Calculated properties

r2SCAN+rVV10 predicts that KRb4AuO2Te in P4/mmm, no. 123 (remark: doubtful: it includes the strain energy of another functional's geometry) has an E_f of -1.20 eV per atom.

HISS predicts that Pt2CuAl in Pmmm, no. 47 has a N(E) within ~0.4 eV of EF of 0.183 states/eV per atom.

AM05 gives a neutral copper vacancy (next to 8 Ag and 4 Cu) in Ag5Cu3 in Cm, no. 8 (32-atom simulation cell) a N(E) within ~0.4 eV of EF of 0.285 states/eV per atom.

r²SCAN gives YSc5Rh3Pd3 in Imm2, no. 44 a mean Y–neighbor distance (8 nearest neighbors) of 2.905 Å.

GGA-PBEsol predicts that Al4Zr2TiO12 in R-3, no. 148 has a V/N of 10.1 Å³/atom.

PET-OMAD-S (machine-learned potential) gives ordered Sn0.5Ge0.25Si0.25 in Pm, no. 6 an E_f of 0.10 eV per atom.

r²SCAN gives the (101) surface of IrNiSn4 in P4/mmm (14.5 Å film) an E_vac − EF of 4.38 eV.

r2SCAN-L gives a neutral Ni vacancy in Hf2RhNiCu2Al2 in P-4m2 (32-atom cell) a N(E) within ~0.4 eV of EF of 0.531 states/eV per atom.

r²SCAN gives a molybdenum-on-niobium substitution (site 5 of 7) in Nb13Pd3 in Amm2, no. 38 (1 in every 26 substituted) a ΔE_sub of 0.20 eV.

HSE gives Na5HCl4(100) surface in I4/mmm, no. 139 (7.8 Å slab) a surface energy σ of 0.31 J m-2.

rev-vdW-DF2 gives TiPo(11-20) surface in P6_3/mmc, no. 194 (9.3 Å slab) a N(E) within ~0.4 eV of EF of 1.335 states/eV per atom.

r²SCAN gives Ru3B(110) surface in Cmcm, no. 63 (10.6 Å slab) a nearest-neighbor distance averaged over all atoms of 2.105 Å, a film thickness measured between the outermost atomic centers of 9.676 Å and a shortest interatomic distance of 2.021 Å.